Calculated properties

RPBE-D3//r²SCAN+rVV10 gives Hf(NMe2)4 adsorbed on β-Si3N4(0001) with 6.0 Cl and 6.0 NH per nm² (molecular adsorbate, areal density 0.67 nm⁻²) (remark: not checked against measurements) an adsorbate binding energy E_b (more negative = stronger binding) of -0.54 eV.

rev-vdW-DF2//r²SCAN+rVV10 predicts that the ligand transfer F* + SiCl(CH3)3 → Cl* + SiF(CH3)3, which hands Cl to a top Ga atom (originally bonded to 3 F and 2 O) on (010) surface of fluorinated β-Ga2O3, 11.6 F atoms/nm² (A = 1.37 nm² per surface cell) (remark: not checked against measurements; the surface is metastable, as it has a lower form) has an adsorption energy before reaction (negative if bound) of -0.83 eV, an E_rxn, isolated reactants to isolated products of -0.74 eV, a ΔE_rxn (separated reactants → adsorbed products, before desorption) of -1.42 eV and a desorption energy (E_des) of the gas-phase product of 0.68 eV.

LAK ΔSCF on r²SCAN geometries predicts that an O atom (neighbours Ga at 1.96 Å (which has 5 O), In at 2.19 Å (6 O), In at 2.19 Å (5 O), In at 2.32 Å (7 O); 3.99 Å from the defect) at an O vacancy with one H 2.6 Å away (charge -1; as H on metal; the missing O was bonded to 3 In and 1 Zn; the metals nearest to the vacant site are Ga at 1.7 Å, In at 1.7 Å, In at 2.5 Å, In at 2.9 Å and Zn at 3.2 Å) in a-InGaZnO (In:Ga:Zn = 4:1:1) (remark: not checked against measurements; a learned potential made the glass; metals trap two of the electrons, and in HSE06 such forms are almost never as stable as charge +1; without the cell's charged background, about 0.2 eV higher per unit of positive charge) has a ΔE_B(O 1s) with respect to the pristine-film O average of -0.46 eV.

HSE06-D3(BJ)//r²SCAN+rVV10 with a CCSD(T) cluster correction gives the etch step (*Si)(*SiH)2SiBr + H2O(g) → (*Si)(*SiH)SiBr(OH) + *SiH2 (H2O breaking the Si-Si chain bond) on slab of Si(110) whose top-layer atoms are each capped with one H (1.25 nm² slab model) (remark: r2SCAN+rVV10 missed its lab check on barriers) an activation energy E_a with respect to the adsorbed reactant state of 2.86 eV, a transition-state energy relative to the separated reactants of 2.70 eV and a reverse barrier of 1.99 eV.

HSE06 ΔSCF on r²SCAN+rVV10 geometries predicts that a Cl atom (bonded to Cl, and to O and Zr of the surface) of intact adsorbed Cl2 on hydroxylated (-111) surface of monoclinic ZrO2 with 4.5 bridging OH groups per nm² (surface coverage 0.75 nm⁻²) (remark: its lab check passed, but had no case like this; at best metastable, as a reacted form is lower; a bond of the surface opens; less sure, as electrons probably drifted into a level that the hole pulls down) has a Cl 2p3/2 binding energy (referenced to the vacuum level of the adsorbate-free surface, calibrated to one measured line) of 205.47 eV.

transition-state theory on r²SCAN+rVV10 gives one He atom in non-crystalline La2Si2O7 (at one cell's bottleneck, in a ring of 2 La, 2 Si and 4 O atoms, centred 1.91 Å from the nearest atom of the undisturbed glass, closest contact He to O 2.24 Å) (remark: not checked against measurements; a learned potential made the glass; uncertain by an order of magnitude or more; a real film may be far more permeable) a cell-specific log10 permeability (mol/(m s Pa), dilute gas, T = 25 °C) of -30.1, a cell-specific log10 permeability (mol/(m s Pa), dilute gas, T = 200 °C) of -23.8, a cell-specific log10 permeability (mol/(m s Pa), dilute gas, T = 400 °C) of -20.6 and a cell-specific log10 permeability (mol/(m s Pa), dilute gas, T = 900 °C) of -17.3.

PBEsol on r²SCAN geometries predicts that solute Co atoms in Ru2Al3 (I4/mmm, no. 139) (chemical-potential range limited by precipitation of the pure elements or by vacancies forming spontaneously, without other compounds as competing phases) (remark: the same calculation in r2SCAN missed its lab check; this route is in doubt) has an equilibrium activation energy for diffusion by the Ru vacancy mechanism, relative to its most stable site (Ru-rich limit) of 5.51 eV, an equilibrium activation energy Q for diffusion via Al vacancies in the Ru-rich limit, measured from its lowest-energy site of 3.18 eV, an equilibrium activation energy Q for diffusion via Ru vacancies in the Al-rich limit, measured from its lowest-energy site of 3.83 eV and an equilibrium activation energy for diffusion by the Al vacancy mechanism, relative to its most stable site (Al-rich limit) of 7.09 eV.

rev-vdW-DF2 predicts that an ordered monolayer of the phosphonic acid C4H11O3P (R-PO(OH)2 → RPO3* + H2, R = butyl) on (111) face of bare aluminum (Γ = 4.15 molecules nm⁻², 2/cell) (remark: not checked against measurements) has a bare-surface work function Φ_0 of 4.23 eV.

hybrid DFT (HSE06) gives a C vacancy with added 2 H near the interface of nitrided SiO2 on the polar faces of 4H-SiC (3.8 Å into 4H-SiC from interface 1, Si face (0001) of 4H-SiC against nitrided SiO2) (remark: one site in one model; not checked against measurements) a −ΔE for the capture of 2 free H atoms, with q = +2 before and after capture of 4.79 eV, a −ΔE for the capture of 2 free H atoms, with q = +1 before and after capture of 4.76 eV, a −ΔE for the capture of 2 free H atoms, with q = 0 before and after capture of 4.76 eV, a −ΔE for the capture of 2 free H atoms, with q = -1 before and after capture of 4.44 eV, a −ΔE for the capture of 2 free H atoms, with q = -2 before and after capture of 4.00 eV and a binding energy (positive if bound) relative to 2 free H atoms (Fermi level at the VBM of 4H-SiC) of 4.79 eV.

DFT (PBEsol) predicts that a 6-atom Ru cluster on α-cristobalite SiO2(101) with 2.4 OSiMe3 and 2.4 OH per nm² (lowest form found, unreacted with the surface) (remark: the same calculation in r2SCAN+rVV10 missed its lab check; may include a change of the surface itself; an atom lies within the surface; rests on an intact structure that is metastable against reacting with the surface) has a per-atom dissociation energy of the supported cluster into isolated adatoms of 2.85 eV, an adatom detachment energy (one atom, final state an isolated adatom) of 3.31 eV, an energy to split into supported clusters of 4 and 2 atoms of 5.79 eV and an energy to split into supported clusters of 3 and 3 atoms of 6.35 eV.

PBEsol on rescaled r²SCAN geometries predicts that a freestanding 2.87-nm-thick (100)-oriented thin film of ScAl (Pm-3m, no. 221) (17-layer slab, Al-terminated on both sides) (remark: not checked against measurements) has an excess energy with respect to bulk at 0 K with metallic aluminum as the reference for surplus atoms of 0.104 eV atom⁻¹ and an excess energy normalised by nominal surface area (T = 0 K, extra atoms referred to aluminum metal) of 1.27 J/m².

harmonic transition-state theory on RPBE//rev-vdW-DF2 predicts that N2H4* → NH2NH* + H* on Mo(321) already carrying 3.0 × 10¹⁴ (CH3)3CN/cm² (lateral cell area: 1.67 nm²) (remark: the layer has a lower arrangement that the search missed; the search may have missed a lower arrangement of the layer) has a log₁₀ of the forward rate constant k_f (s⁻¹) at 200 °C of 8.6, a log₁₀ of the forward rate constant k_f (s⁻¹) at 300 °C of 9.5 and a log₁₀ of the forward rate constant k_f (s⁻¹) at 400 °C of 10.1.

r²SCAN+rVV10//rev-vdW-DF2 predicts that cleavage of SiH2I2* into SiH2I* + I* on a tetragonal MoSi2(112) slab terminated by Si and pre-covered by 4.0 N(CH3)2 per nm² (lateral cell area: 1.24 nm²) (remark: the same calculation in rev-vdW-DF2 missed its lab check on clean surfaces' barriers; the barrier may be too high, as the path starts above the reactants' lowest state; the surface itself rearranges; the layer rearranges into a higher form than its reference, and a lower one may exist; DFT didn't follow the whole path) has a transition-state energy relative to the adsorbed reactant of 1.46 eV, a reverse activation energy relative to the separately adsorbed products of 2.34 eV, a transition-state energy referenced to the vapor-phase reactant of 1.02 eV and a ΔE_a,app (covered − clean), with gas-phase reference states of 1.45 eV.

HSEsol gives a pair made of substitutional Al on the Si site and substitutional Al on the Si site in sinoite (disilicon dinitride oxide) (most stable configuration of each charge state) (remark: the supercell may bias an open shell's anisotropy; not checked against measurements) a change in formation energy per unit tensile biaxial strain in the (001) plane for charge state -1 with the Fermi level at the valence band maximum of -210 meV/% and a strain derivative of the defect formation energy under uniaxial tension along [100], charge state -1, Fermi level at the VBM of -118 meV/%.

DFT (r2SCAN) gives the 11 O atoms (those within 4 Å of the defect) at interstitial H (charge -1; as H on metal; nearest metals Zn at 1.7 Å, Ga at 2.0 Å, In at 2.2 Å, In at 2.3 Å and Zn at 2.9 Å) in a-InGaZnO (In:Ga:Zn = 2:3:1) (remark: not checked against measurements; a learned potential made the glass; usually not the lowest form at this charge; without the cell's charged background, about 0.2 eV higher per unit of positive charge) a mean initial-state ΔE_B(O 1s) relative to the same atoms with no defect of -0.07 eV.

LAK on r²SCAN geometries predicts that an In atom (bonded to 5 O; 3.30 Å from the defect) at an O vacancy holding one H (charge -1; as H on metal; the missing O was bonded to 1 In, 1 Ga and 1 Zn; nearest metals Ga at 1.5 Å, In at 1.8 Å, Zn at 2.1 Å, In at 3.6 Å and In at 3.6 Å) in a-InGaZnO (In:Ga:Zn = 2:1:1) (remark: such values missed their lab check, which had only other elements; a learned potential made the glass; it may ionize in a larger cell; metals trap two of the electrons, and in HSE06 such forms are almost never as stable as charge +1) has a ¹¹⁵In nuclear quadrupole coupling constant (C_Q) of 242 MHz.